Computed values

crystal & space group & method & result \\
\hline
Ac$_{2}$UNpN$_{6}$ & Fm$\bar{3}$m, No. 225 & r²SCAN & effective density of states in the valence band at room temperature 2.6e+19 per cm³; energy separation to the next valence band of the same spin 0.00 eV; magnitude of the VBM offset between spin channels 0.16 eV \\
C$_{8}$H$_{12}$CuN$_{4}$O$_{6}$V$_{2}$ & P2$_{1}$/c, No. 14 & r2SCAN+rVV10 & effective density of states in the valence band at room temperature 1.1e+21 per cm³; energy separation to the next valence band of the same spin 0.00 eV; magnitude of the VBM offset between spin channels 0.15 eV \\
TlSrTiCl$_{6}$ & Cc, No. 9 & r2SCAN+U+rVV10 & effective density of states in the valence band at room temperature 2.1e+20 per cm³; energy separation to the next valence band of the same spin 0.00 eV; magnitude of the VBM offset between spin channels 1.36 eV \\
Cs3Na2UCl9 & P-3m1 & r2SCAN+U & effective density of states in the valence band at room temperature 7.2e+20 per cm³; energy separation to the next valence band of the same spin 0.00 eV; magnitude of the VBM offset between spin channels 0.08 eV \\
PmPuBr5 & P21/m & r2SCAN+rVV10 & effective density of states in the valence band at room temperature 3e+20 per cm³; energy separation to the next valence band of the same spin 0.00 eV \\
(NH4)2RuCl6 & Fm-3m & r2SCAN+rVV10 & effective density of states in the valence band at room temperature 5.3e+20 per cm³; energy separation to the next valence band of the same spin 1.06 eV; magnitude of the VBM offset between spin channels 0.54 eV \\
Co$_{3}$Mn$_{2}$Cr$_{3}$O$_{16}$ & Cm, No. 8 & r2SCAN+U & effective density of states in the valence band at room temperature 8.7e+19 per cm³; energy separation to the next valence band of the same spin 0.22 eV; magnitude of the VBM offset between spin channels 0.62 eV \\
Sr2Mn(CO3)F5 & P21/c & r2SCAN+U & effective density of states in the valence band at room temperature 1.7e+20 per cm³; energy separation to the next valence band of the same spin 0.00 eV; magnitude of the VBM offset between spin channels 0.83 eV \\